Calculated properties

polar orthorhombic (Pca21) ZrO2 with Y on 3.12% of the cation sites, Ga on 3.12% of the cation sites and compensating vacancies on 1.56% of the O sites (stress-free, one quasi-random Zr30YGaO63 cell, uniform polarization reversal with oxygen crossing the cation planes, through Pbcm) was studied in HSE06 on r2SCAN+rVV10 geometries, where its computed band-gap energy (at the transition state) equals 4.96 eV.
N-doped rutile TiO$_{2}$ (2 N on O sites and 1 O vacancy per 16 formula units) (lowest-energy arrangement identified, zero stress, space group Cm (No. 8)) was studied in DD-PBE0 on r2SCAN+rVV10 geometries (remark: not checked against measurements), where its computed band-gap energy equals 2.92 eV.
gadolinium-doped tetragonal HfO$_{2}$ (space group P42/nmc) with Gd on 6.25% of its cation sites and compensating vacancies on 1.56% of its O sites (+2% biaxial strain relative to the polar phase's (111) plane, lowest-energy orientation for this phase, one Hf$_{30}$Gd$_{2}$O$_{63}$ SQS cell) was studied in DFT-LDA (remark: not checked against measurements; the tetragonal cell is distorted, and is tetragonal only on average; 4f levels left out), where its computed band-gap energy (counting any defect levels) equals 4.23 eV.
Within HSE06 on r2SCAN+rVV10 geometries, a perovskite cell of 4 SrTiO$_{3}$ units with 1 of its titanium atoms replaced by zirconium ((001)-oriented film under +1% biaxial strain, space group P1) (remark: not checked against measurements; for one orientation of the dopants) is found to have a computed band-gap energy of 4.08 eV.
Within HSE06 on r2SCAN+rVV10 geometries, CaTiO$_{3}$ perovskite (biaxially strained (111) film, ε = -2%, space group P21/c) (remark: not checked against measurements) is found to have a computed band-gap energy of 3.96 eV.
Within DFT-LDA, (Ba, F) co-doped rutile TiO$_{2}$ with 1 Ba replacing Ti and 2 F replacing O in 16 formula units (stress-free P1 structure, lowest-energy arrangement identified) (remark: not checked against measurements; the rutile cell is partly reconstructed; the rutile cell can't hold a distortion that may lower it) is found to have a computed band-gap energy of 1.95 eV.
Within HSE06 on r2SCAN+rVV10 geometries, polar orthorhombic (Pca21) HfO2 with Sr on 3.12% of the cation sites and compensating vacancies on 1.56% of the O sites ((001) film at +2% biaxial strain, one quasi-random Hf31SrO63 cell) (remark: not checked against measurements) is found to have a computed band-gap energy (counting any defect levels) of 5.14 eV.
Within HSE06 on r2SCAN+rVV10 geometries, the 180° polarization domain wall on (21-30) in wurtzite-structure CuI (IDB* inversion domain boundary, kinks every 2½ unit cells, wall step by motion of these kinks, biaxial strain of -3% normal to the c axis) (remark: not checked against measurements; small changes of the gap are unreliable) is found to have a computed band-gap energy (of a single domain, on the supercell's k-mesh) of 2.61 eV, a computed band-gap energy (with the walls, on the supercell's k-mesh) of 2.54 eV, a valence band edge relative to the single-domain value of -0.04 eV and a conduction band minimum relative to that of a single domain of -0.11 eV.